Calculated properties

We ran r2SCAN meta-GGA on AlZn₆AgBa₂ (space group C2/m) and found that its reflectance (λ = 450 nm) is 56 %, its reflectance (λ = 550 nm) is 61 %, its reflectance (λ = 633 nm) is 69 % and its reflectance (λ = 650 nm) is 70 %.